Calculated properties

PBEsol+DMFT run on CaMnZnF6 (space group P312) finished: long-time d-shell moment in the paramagnet (maximum over sites) = 4.919 Bohr magnetons, largest unscreened (instantaneous) d-shell local moment = 4.927 Bohr magnetons
PBEsol+DMFT run on Hf3TiRu2 (space group Amm2) finished: long-time d-shell moment in the paramagnet (maximum over sites) = 0.137 Bohr magnetons, largest unscreened (instantaneous) d-shell local moment = 1.591 Bohr magnetons, quasiparticle mass renormalization = 1.072
PBEsol+DMFT run on rhombohedral Mn3VTe8 (space group R-3m) finished: long-time d-shell moment in the paramagnet (maximum over sites) = 3.125 Bohr magnetons, largest unscreened (instantaneous) d-shell local moment = 3.352 Bohr magnetons
PBEsol+DMFT run on hexagonal V2Sc (space group P6/mmm) finished: long-time d-shell moment in the paramagnet (maximum over sites) = 0.303 Bohr magnetons, largest unscreened (instantaneous) d-shell local moment = 1.964 Bohr magnetons, quasiparticle mass renormalization = 1.313
PBEsol+DMFT run on CrFe2Pd (space group Fm-3m) (remark: not the ground state) finished: long-time d-shell moment in the paramagnet (maximum over sites) = 2.027 Bohr magnetons, largest unscreened (instantaneous) d-shell local moment = 2.546 Bohr magnetons
PBEsol+DMFT run on tetragonal V5Te2 (space group I4/mmm) finished: long-time d-shell moment in the paramagnet (maximum over sites) = 0.352 Bohr magnetons, largest unscreened (instantaneous) d-shell local moment = 1.952 Bohr magnetons, quasiparticle mass renormalization = 1.326
PBEsol+DMFT run on trigonal Nb3SnSe6Te2 (space group P3m1), external pressure of 4.5 GPa finished: long-time d-shell moment in the paramagnet (maximum over sites) = 0.212 Bohr magnetons, largest unscreened (instantaneous) d-shell local moment = 1.744 Bohr magnetons, quasiparticle mass renormalization = 1.107
PBEsol+DMFT run on hexagonal MnS (manganous sulfide) (space group P6_3mc), same cell size and shape as MgS finished: long-time d-shell moment in the paramagnet (maximum over sites) = 4.796 Bohr magnetons, largest unscreened (instantaneous) d-shell local moment = 4.817 Bohr magnetons
PBEsol+DMFT run on tetragonal InCr2Hf (space group P4/mmm) (remark: not the ground state) finished: long-time d-shell moment in the paramagnet (maximum over sites) = 2.816 Bohr magnetons, largest unscreened (instantaneous) d-shell local moment = 3.265 Bohr magnetons
PBEsol+DMFT run on NbW2Al5 (space group P4/mmm) finished: long-time d-shell moment in the paramagnet (maximum over sites) = 0.160 Bohr magnetons, largest unscreened (instantaneous) d-shell local moment = 1.694 Bohr magnetons, quasiparticle mass renormalization = 1.037
PBEsol+DMFT run on CoNi2Cu2 (space group P-3m1) finished: long-time d-shell moment in the paramagnet (maximum over sites) = 0.956 Bohr magnetons, largest unscreened (instantaneous) d-shell local moment = 1.651 Bohr magnetons, quasiparticle mass renormalization = 2.260
PBEsol+DMFT run on orthorhombic In2AuNi2Cu (space group Cmmm) finished: long-time d-shell moment in the paramagnet (maximum over sites) = 0.078 Bohr magnetons, largest unscreened (instantaneous) d-shell local moment = 0.963 Bohr magnetons, quasiparticle mass renormalization = 1.264
PBEsol+DMFT run on monoclinic Ni7Pd3 (space group C2/m) finished: long-time d-shell moment in the paramagnet (maximum over sites) = 0.472 Bohr magnetons, largest unscreened (instantaneous) d-shell local moment = 1.047 Bohr magnetons, quasiparticle mass renormalization = 2.684
PBEsol+DMFT run on monoclinic Ag6Au2Ti (space group C2/m) finished: long-time d-shell moment in the paramagnet (maximum over sites) = 0.427 Bohr magnetons, largest unscreened (instantaneous) d-shell local moment = 1.725 Bohr magnetons, quasiparticle mass renormalization = 1.234
PBEsol+DMFT run on Rb3RhClF5 (space group Cm) finished: long-time d-shell moment in the paramagnet (maximum over sites) = 0.000 Bohr magnetons, largest unscreened (instantaneous) d-shell local moment = 0.861 Bohr magnetons
PBEsol+DMFT run on rhombohedral Al4Pt2Mo (space group R-3m) finished: long-time d-shell moment in the paramagnet (maximum over sites) = 0.456 Bohr magnetons, largest unscreened (instantaneous) d-shell local moment = 1.798 Bohr magnetons, quasiparticle mass renormalization = 1.213
PBEsol+DMFT run on rhombohedral Ni2Ir3 (space group R-3m) finished: long-time d-shell moment in the paramagnet (maximum over sites) = 0.188 Bohr magnetons, largest unscreened (instantaneous) d-shell local moment = 1.052 Bohr magnetons, quasiparticle mass renormalization = 1.373
PBEsol+DMFT run on triclinic VS3 (space group P-1) finished: long-time d-shell moment in the paramagnet (maximum over sites) = 1.012 Bohr magnetons, largest unscreened (instantaneous) d-shell local moment = 1.928 Bohr magnetons, quasiparticle mass renormalization = 3.215
PBEsol+DMFT run on Mn3Sn (space group Pm-3m) (remark: not the ground state) finished: long-time d-shell moment in the paramagnet (maximum over sites) = 3.499 Bohr magnetons, largest unscreened (instantaneous) d-shell local moment = 3.655 Bohr magnetons
PBEsol+DMFT run on triclinic Ni2Pt3Fe (space group P-1), chemically ordered, C2/m finished: long-time d-shell moment in the paramagnet (maximum over sites) = 2.787 Bohr magnetons, largest unscreened (instantaneous) d-shell local moment = 2.958 Bohr magnetons
PBEsol+DMFT run on tetragonal Zn2PdIr2FeTi2 (space group P-4m2) finished: long-time d-shell moment in the paramagnet (maximum over sites) = 0.155 Bohr magnetons, largest unscreened (instantaneous) d-shell local moment = 1.723 Bohr magnetons, quasiparticle mass renormalization = 1.138
PBEsol+DMFT run on trigonal Mo2STe3 (space group P3m1), biaxial ε∥ = +1%, (0001) plane finished: long-time d-shell moment in the paramagnet (maximum over sites) = 0.093 Bohr magnetons, largest unscreened (instantaneous) d-shell local moment = 1.793 Bohr magnetons, quasiparticle mass renormalization = 1.133
PBEsol+DMFT run on orthorhombic PdZn3Au10W2 (space group Amm2) finished: long-time d-shell moment in the paramagnet (maximum over sites) = 0.017 Bohr magnetons, largest unscreened (instantaneous) d-shell local moment = 0.666 Bohr magnetons, quasiparticle mass renormalization = 1.002
PBEsol+DMFT run on monoclinic Ni8Co2Rh (space group C2/m) finished: long-time d-shell moment in the paramagnet (maximum over sites) = 1.186 Bohr magnetons, largest unscreened (instantaneous) d-shell local moment = 1.728 Bohr magnetons, quasiparticle mass renormalization = 2.372
PBEsol+DMFT run on monoclinic PdSiS4 (space group P2/m) finished: long-time d-shell moment in the paramagnet (maximum over sites) = 0.000 Bohr magnetons, largest unscreened (instantaneous) d-shell local moment = 0.988 Bohr magnetons
PBEsol+DMFT run on tetragonal Au2Mo3 (space group I4/mmm) finished: long-time d-shell moment in the paramagnet (maximum over sites) = 0.120 Bohr magnetons, largest unscreened (instantaneous) d-shell local moment = 1.787 Bohr magnetons, quasiparticle mass renormalization = 1.115
PBEsol+DMFT run on cubic CoFeVTi (space group F-43m), biaxial ε∥ = -0.8%, (001) plane finished: long-time d-shell moment in the paramagnet (maximum over sites) = 0.686 Bohr magnetons, largest unscreened (instantaneous) d-shell local moment = 1.947 Bohr magnetons, quasiparticle mass renormalization = 1.918
PBEsol+DMFT run on tetragonal Ni5CuSb2 (space group I4/mmm) finished: long-time d-shell moment in the paramagnet (maximum over sites) = 0.132 Bohr magnetons, largest unscreened (instantaneous) d-shell local moment = 0.984 Bohr magnetons, quasiparticle mass renormalization = 1.481
PBEsol+DMFT run on ZrNi2Cd5 (space group I4/mmm), on the lattice of ZrNi2Al5 finished: long-time d-shell moment in the paramagnet (maximum over sites) = 0.034 Bohr magnetons, largest unscreened (instantaneous) d-shell local moment = 0.833 Bohr magnetons, quasiparticle mass renormalization = 1.078
PBEsol+DMFT run on rhombohedral Cr2VHf2N5 (space group R3m) finished: long-time d-shell moment in the paramagnet (maximum over sites) = 1.813 Bohr magnetons, largest unscreened (instantaneous) d-shell local moment = 2.377 Bohr magnetons
PBEsol+DMFT run on monoclinic C10H24N2NiO6 (space group C2) finished: long-time d-shell moment in the paramagnet (maximum over sites) = 1.853 Bohr magnetons, largest unscreened (instantaneous) d-shell local moment = 1.892 Bohr magnetons
PBEsol+DMFT run on hexagonal WMnC2 (space group P6_3/mmc) finished: long-time d-shell moment in the paramagnet (maximum over sites) = 0.631 Bohr magnetons, largest unscreened (instantaneous) d-shell local moment = 2.026 Bohr magnetons, quasiparticle mass renormalization = 1.654